Q: What does r²SCAN give for Cr<sub>3</sub>GaN (P2<sub>1</sub>/m)?
A: The electrons per atom (filled shells, N 2p) is 4.2 and the band centre from the Fermi level (filled shells, N 2p) is -5.40 eV.

Task: estimate the r2SCAN+rVV10 result for Cs3BiCl6 (C2/c).
Answer: electrons per atom (filled shells, Cs 5p) 6.0, band centre from the valence band top (filled shells, Cs 5p) -6.56 eV, electrons per atom (filled shells, Bi 6s) 2.0, band centre from the valence band top (filled shells, Bi 6s) -8.73 eV, electrons per atom (filled shells, Bi 6p) 1.8 and electrons per atom (filled shells, Cl 3p) 5.6

Q: What does r2SCAN+rVV10 give for Ba<sub>2</sub>Sr<sub>4</sub>As<sub>3</sub>O<sub>2</sub> (I4/mmm)?
A: The electrons per atom (filled shells, Ba 5p) is 5.9, the band centre from the Fermi level (filled shells, Ba 5p) is -12.54 eV, the electrons per atom (filled shells, As 4s) is 1.8, the band centre from the Fermi level (filled shells, As 4s) is -8.86 eV, the electrons per atom (filled shells, As 4p) is 4.8 and the band centre from the Fermi level (filled shells, As 4p) is -0.70 eV.

Task: estimate the r²SCAN result for SrGe2O5 (C2/c).
Answer: electrons per atom (filled shells, Ge 4s) 0.6, band centre from the valence band top (filled shells, Ge 4s) -7.63 eV, electrons per atom (filled shells, Ge 4p) 1.0, band centre from the valence band top (filled shells, Ge 4p) -4.43 eV, electrons per atom (filled shells, O 2p) 5.1 and band centre from the valence band top (filled shells, O 2p) -2.36 eV

Task: estimate the r²SCAN result for Mg<sub>8</sub>SnBi<sub>2</sub> (C2/m).
Answer: electrons per atom (filled shells, Sn 5s) 1.8, band centre from the Fermi level (filled shells, Sn 5s) -7.54 eV, electrons per atom (filled shells, Sn 5p) 4.1, band centre from the Fermi level (filled shells, Sn 5p) -2.83 eV, electrons per atom (filled shells, Bi 6s) 1.9 and band centre from the Fermi level (filled shells, Bi 6s) -11.35 eV

Task: estimate the r²SCAN result for BaCa<sub>2</sub>Ti<sub>2</sub>O<sub>7</sub> (I4/mmm).
Answer: electrons per atom (filled shells, Ba 5p) 5.9, band centre from the valence band top (filled shells, Ba 5p) -10.19 eV, electrons per atom (filled shells, Ti 3d) 2.0, band centre from the valence band top (filled shells, Ti 3d) -3.25 eV, electrons per atom (filled shells, O 2p) 5.1 and band centre from the valence band top (filled shells, O 2p) -2.14 eV

Q: What does r²SCAN give for BaCoGa<sub>6</sub> (P4/mmm)?
A: The electrons per atom (filled shells, Ba 5p) is 5.9, the band centre from the Fermi level (filled shells, Ba 5p) is -13.42 eV, the electrons per atom (filled shells, Co 3d) is 7.8, the band centre from the Fermi level (filled shells, Co 3d) is -2.21 eV, the electrons per atom (filled shells, Ga 4s) is 1.1 and the band centre from the Fermi level (filled shells, Ga 4s) is -6.52 eV.

Task: estimate the r2SCAN+U result for Sr<sub>5</sub>La<sub>3</sub>Mn<sub>4</sub>W<sub>4</sub>O<sub>24</sub> (P1).
Answer: electrons per atom (filled shells, W 5d) 3.2, band centre from the valence band top (filled shells, W 5d) -5.65 eV, electrons per atom (filled shells, O 2p) 5.0 and band centre from the valence band top (filled shells, O 2p) -4.38 eV

Task: estimate the r²SCAN result for Ca<sub>3</sub>La<sub>2</sub>Ir<sub>3</sub>O<sub>14</sub> (C2/m).
Answer: electrons per atom (filled shells, O 2p) 4.9 and band centre from the Fermi level (filled shells, O 2p) -3.16 eV

Task: estimate the r²SCAN result for wolframite-type ScTaO<sub>4</sub>.
Answer: electrons per atom (filled shells, Sc 3d) 1.1, band centre from the valence band top (filled shells, Sc 3d) -2.64 eV, electrons per atom (filled shells, Ta 5d) 2.3, band centre from the valence band top (filled shells, Ta 5d) -3.47 eV, electrons per atom (filled shells, O 2p) 4.9 and band centre from the valence band top (filled shells, O 2p) -2.08 eV

Task: estimate the r²SCAN result for Nb4GeC2S (P-6m2).
Answer: electrons per atom (filled shells, C 2p) 3.2, band centre from the Fermi level (filled shells, C 2p) -4.84 eV, electrons per atom (filled shells, S 3p) 4.5 and band centre from the Fermi level (filled shells, S 3p) -5.89 eV

Q: What does r2SCAN+rVV10 give for cerium bismuth sulfide (CeBi3S6) (No. 11)?
A: The electrons per atom (filled shells, Ce 5d) is 1.7, the electrons per atom (filled shells, Ce 4f) is 1.2, the band centre from the valence band top (filled shells, Ce 4f) is -0.24 eV, the electrons per atom (filled shells, Bi 6s) is 1.9, the band centre from the valence band top (filled shells, Bi 6s) is -10.97 eV and the electrons per atom (filled shells, Bi 6p) is 2.1.

Q: What does r²SCAN give for YbCo<sub>3</sub> (R-3m)?
A: The electrons per atom (filled shells, Yb 5d) is 2.3, the band centre from the Fermi level (filled shells, Yb 5d) is -2.89 eV, the electrons per atom (filled shells, Yb 4f) is 13.6, the band centre from the Fermi level (filled shells, Yb 4f) is -0.57 eV, the electrons per atom (filled shells, Co 3d) is 7.7 and the band centre from the Fermi level (filled shells, Co 3d) is -2.67 eV.

Task: estimate the r2SCAN+rVV10 result for Sr<sub>6</sub>TeSe<sub>3</sub>S<sub>2</sub> (C2/m).
Answer: electrons per atom (filled shells, S 3p) 5.5 and band centre from the valence band top (filled shells, S 3p) -1.60 eV

Q: What does r2SCAN+U give for Rb<sub>2</sub>PuI<sub>4</sub>Cl<sub>2</sub> (C2/m)?
A: The electrons per atom (filled shells, Rb 4p) is 6.0, the band centre from the valence band top (filled shells, Rb 4p) is -10.07 eV, the electrons per atom (filled shells, Pu 6d) is 2.4, the electrons per atom (filled shells, Pu 5f) is 5.0, the band centre from the valence band top (filled shells, Pu 5f) is -2.03 eV and the electrons per atom (filled shells, I 5p) is 5.3.

Task: estimate the r2SCAN+U result for CsBa<sub>2</sub>Ti<sub>2</sub>F<sub>11</sub> (I-4m2).
Answer: electrons per atom (filled shells, F 2p) 5.7 and band centre from the valence band top (filled shells, F 2p) -5.70 eV